DFT results

We ran r2SCAN on HSE06 geometries on an Os_Hf center in monoclinic HfO2 (P21/c, #14) (charge 0, spin 1, about C1 symmetry, nucleus: Hf with 7 O at 2.04 to 2.29 Å, 3.35 Å from the atom with the most spin, mean of 2 alike) (remark: hardly checked against measurements for such a metal; the isotropic part lacks core polarization) and found that its isotropic ¹⁷⁷Hf hyperfine coupling a is 8.87 MHz and its axial ¹⁷⁷Hf hyperfine coupling b (A∥ = a + 2b) is 0.46 MHz.